{"compound": "SiH3CH3 adsorbed on Ru/Si-terminated CsCl-type RuSi(110) precovered with 8.2 CH3 per nm²", "system": "0.97 nm² cell", "method": "rev-vdW-DF2", "remark": "the surface itself rearranges; the layer rearranges into a higher form than its reference, and a lower one may exist", "minimum bond length from adsorbed-species silicon to surface ruthenium [angstrom]": 2.44, "shortest Si_ads–Si_surf distance [angstrom]": 2.86, "minimum bond length from adsorbed-species hydrogen to surface ruthenium [angstrom]": 1.67, "maximum C–H bond distance in the adsorbate [angstrom]": 1.10, "r(C–Si) within the adsorbate [angstrom]": 1.89, "maximum Si–H bond distance in the adsorbate [angstrom]": 1.75}